DFT results

Ta (Im-3m), Ar on Ta's site at the ⟨100⟩ edge dislocation, Burgers vector ⟨100⟩, line along ⟨011⟩, glide plane (011), one defect per 9.3 Å of line by DFT-PBEsol => distance between Ar and its closest neighboring atom in the bulk 2.62 Å, Löwdin charge of Ar in the bulk 0.54 e
SiO2 on a 4H-SiC(1-100) substrate, C atom (bonded to 1 C at 1.55 Å and 3 Si at 1.93 to 1.96 Å; bonded to the added C; 1.1 Å into the 4H-SiC from the interface) at interstitial C (charge 0; 0.9 Å into the 4H-SiC from the interface) in a stack by DFT-HSE06 (remark: one small model of the interface; includes a wider rearrangement of the stack; atoms move off their sites) => q_IAO(C) in the ground state -0.75 e
amorphous indium zinc oxide with an atomic In:Zn ratio of 1:3, H atom (of a hydroxyl; nearest O at 0.977 and 1.99 Å; its O has Zn at 1.94 Å (which has 4 O), Zn at 2.14 Å (5 O), In at 2.45 Å (4 O)) at interstitial H (charge -1; as a hydroxyl; nearest metals Zn at 2.4 Å, Zn at 2.9 Å, In at 2.9 Å, Zn at 2.9 Å and In at 3.0 Å) by HSE06 on r²SCAN geometries (remark: such values missed their lab check, which had only other elements; a learned potential made the glass; it may ionize in a larger cell; metals trap two of the electrons, and in HSE06 such forms are almost never as stable as charge +1; includes a lasting rearrangement of the glass) => ²H NMR quadrupolar coupling parameter C_Q 0.266 MHz, quadrupole asymmetry parameter η 0.03
isolated In atom on 2×1-reconstructed Si(100) with each dimer atom capped by one Cl by rev-vdW-DF2 (remark: the same calculation in r2SCAN+rVV10 missed its lab check on barriers) => hopping barrier along the easiest diffusion direction 0.304 eV, ΔE_hop, second easiest direction 0.344 eV
the reaction CH3F* → CH3* + F* on Co/Si-terminated CoSi2(110) by r²SCAN+rVV10//rev-vdW-DF2 (remark: the same calculation in rev-vdW-DF2 missed its lab check) => ETS − EIS, with the adsorbed reactant as initial state 0.90 eV, saddle-point energy with respect to the gaseous reactant 0.53 eV
clean rhenium (0001) surface, ordered monolayer of the carboxylic acid C19H38O2 (R-COOH → RCOO* + ½ H2, R = octadecyl), grafting density 4.36 molecules/nm², 2 per simulation cell by r²SCAN+rVV10 on rev-vdW-DF2 geometries (remark: not checked against measurements) => ΔE_rxn per molecule (vs uncoated surface + gas, negative if favourable) -3.02 eV, work function of the unfunctionalized surface 5.17 eV
wurtzite AlN, Na_Al, charge -1, spin 1/2, about Cs symmetry, nucleus: Al with 4 N at 1.81 to 1.91 Å, 5.12 Å from the atom with the most spin, mean of 2 alike by PBEsol on HSE06 geometries (remark: the isotropic part lacks core polarization) => a_iso(²⁷Al) -2.99 MHz, b(²⁷Al) = (A∥ − A_iso)/2 0.50 MHz
interstitial O atom in the vicinity of the a-HfO2/a-InGaZn4O7 interface, defect bonded to 2 Ga and 2 Zn at q = 0 and to 2 Ga and 2 Zn at q = -2, located in amorphous InGaZn4O7 5.1 Å from interface 2 by DFT-HSE06 (remark: one site in one model; shallow levels aren't counted; the defect moves or rebonds away from this site) => q(EF = E_VBM), a-InGaZn4O7 0.00 e, stable charge state at the CBM of amorphous InGaZn4O7 -2 e